DFT results

CoPtZn$_{2}$ (110) surface (space group #225), 10.4 Å film; PET-OMat-S (machine-learned potential); surface energy 1.42 J/m²